InGa3N3Sb (Pmm2)
functional: GFN1-xTB (tight binding)
remark: without LO-TO splitting
highest zone-center phonon: 496 cm-1

Al2GaInAsP2Sb (Pm), sheared by +1.5% between the [001] and [010] axes
functional: WC
energy relative to the unstrained cell: 0.480 meV/atom
shear stress: 0.416 GPa

WZrCs2Cl6 (P-3m1), with the lattice vectors of Cs2TiWCl6
functional: DFT (r2SCAN)
calculated band gap: 0.5 eV

hexagonal close-packed aluminium
functional: PET-MAD-S 1.6 (machine-learned potential)
bulk modulus: 86 GPa
measured: Al (Fm-3m): bulk modulus 72 GPa (298 K)

NbMnC (Pnc2), +1.2% uniaxial strain along [001]
functional: DFT (PBEsol)
lattice constant a: 5.083 Å
lattice constant b: 4.602 Å
lattice constant c: 5.990 Å
density: 7.577 g/cm³
mean distance to the nearest neighbour: 2.046 Å
shortest distance from C to its first shell of neighbours: 2.036 Å

Nb3Ti2CN4 (Immm), (010) biaxial strain, ε∥ = +2.4%, ε⊥ = 0
functional: DFT (PBEsol)
mean distance to the nearest neighbour: 2.163 Å
shortest distance from N to its first shell of neighbours: 2.163 Å
longest distance from N to its first shell of neighbours: 2.247 Å

Mo2Rh (Fm-3m)
functional: DFT (PBE)
density of states within about 0.2 eV of the Fermi level: 1.188 states/eV per atom
mean Fermi velocity: 3.556 10⁵ m/s

WPI, sheet, isotropic in-plane strain of +3%
functional: MACE-MPA-0 (machine-learned potential)
lowest optical phonon at the zone centre (negative if imaginary): 82.91 cm⁻¹